First-principles data

formula	space group	functional	remark	formation energy [eV per atom]
Li6MoO6	R-3	r²SCAN	-	-2.2
C16H22O8	P-1	HSE06+D3(BJ)	-	-0.4
Mn3FePd2Ni6	Pmm2	HSE	doubtful: it includes the strain energy of another functional's geometry	-0.2
Zr2I5Cl	Amm2	PET-OMat-S+D3(BJ) (machine-learned potential)	-	-1.4
LaHf	Pm-3m	vdW-DF3-opt2	-	0.4
Co3Cu3Sb2	Amm2	vdW-DF2	doubtful: it includes the strain energy of another functional's geometry	0.5
ZrScTi2Ni8Ga4	I4/mmm	r²SCAN	-	-0.6
Ca2TaO4	I4/mmm	SCAN+rVV10	-	-3.1
Ag7In2	P-3m1	MS0	doubtful: it includes the strain energy of another functional's geometry	-0.1
Cd3Mg3S4Se2	C2/m	r²SCAN	-	-1.1
NaAc2FeO6	Fm-3m	BEEF-vdW	not the ground state	-2.5
Fe2PtCu2Ni2	C2/m	MACE-MPA-0 (machine-learned potential)	-	0.0